## MgCdS2 in No. 156, under uniaxial strain of +3% in the [0001] direction
GGA-PBEsol results
calculated energy band gap: 1.8 eV